Computed values

Within PBEsol, SrLa2ZrO6 (space group P2_1/c) is found to have a mean Sr-site bond distance (CN = 4) of 2.364 Å.